Within r2SCAN+U+rVV10, CaMnBr4 in C2/m is found to have a mean electron mass of 1.90 electron masses.
Within r2SCAN+rVV10, C10H8O5 in P-1 is found to have a mean electron mass of 7.20 electron masses.